Computed values

| crystal | functional | energy relative to the initial configuration [eV] |
|---|---|---|
| Si: silicon with 2 B added and 1 Si removed, structure 8a91e8 | PBEsol | -0.44 |